Computed values

* Sc2TaS6 in R-3, (11-26) surface: vdW-DF-cx γ_surf 0.5 J/m²